First-principles data

When an H atom (neighbours Zn at 1.72 Å (which has 4 O), Ga at 1.82 Å (4 O); nearest O at 2.52 and 2.63 Å) at an O vacancy holding one H (charge -1; as H on metal; the missing O was bonded to 1 In, 1 Ga and 1 Zn; nearest metals Zn at 2.2 Å, Ga at 2.2 Å, In at 2.5 Å, Ga at 2.8 Å and Zn at 3.1 Å) in a-InGaZnO (In:Ga:Zn = 1:4:1) is calculated with r2SCAN (remark: such values missed their lab check, which had only other elements; a learned potential made the glass; it may ionize in a larger cell; metals trap two of the electrons, and in HSE06 such forms are almost never as stable as charge +1), the quadrupole coupling C_Q of ²H is 0.061 MHz and the field-gradient asymmetry η is 0.10.
We ran HSE06 on r2SCAN geometries on an H atom (of a hydroxyl; nearest O at 0.969 and 2.07 Å; its O has Zn at 1.97 Å (which has 5 O), Zn at 2.05 Å (5 O), Zn at 2.09 Å (5 O)) at interstitial H (charge +1; as a hydroxyl; nearest metals Zn at 2.4 Å, Zn at 2.5 Å, Zn at 2.5 Å, Zn at 2.6 Å and Zn at 2.6 Å) in amorphous In-Zn-O with In:Zn = 1:5 (remark: such values missed their lab check, which had only other elements; a learned potential made the glass; includes a lasting rearrangement of the glass) and found that its quadrupole coupling C_Q of ²H is 0.282 MHz and its field-gradient asymmetry η is 0.03.
We ran LAK on r2SCAN geometries on an H atom (neighbours Zn at 1.78 Å (which has 3 O), Zn at 1.80 Å (3 O), Zn at 2.01 Å (4 O); nearest O at 2.47 and 2.65 Å) at an O vacancy holding one H (charge -1; as H on metal; the missing O was bonded to 1 Ga and 3 Zn; nearest metals Zn at 1.6 Å, Zn at 1.8 Å, Ga at 1.9 Å, Zn at 2.0 Å and In at 3.4 Å) in a-InGaZnO4 (remark: such values missed their lab check, which had only other elements; a learned potential made the glass; metals trap two of the electrons, and in HSE06 such forms are almost never as stable as charge +1; the sign means little, as η is near 1) and found that its quadrupole coupling C_Q of ²H is -0.033 MHz and its field-gradient asymmetry η is 0.98.
We ran LAK on r2SCAN geometries on an H atom (neighbours Ga at 1.63 Å (which has 3 O), In at 2.33 Å (5 O); nearest O at 2.79 and 2.96 Å) at an O vacancy holding one H (charge +1; as H on metal; the missing O was bonded to 2 In and 1 Ga; nearest metals Ga at 2.0 Å, In at 2.3 Å, In at 2.7 Å, Zn at 3.7 Å and Ga at 3.8 Å) in a-InGaZnO (In:Ga:Zn = 10:1:1) (remark: such values missed their lab check, which had only other elements; a learned potential made the glass) and found that its quadrupole coupling C_Q of ²H is 0.063 MHz and its field-gradient asymmetry η is 0.18.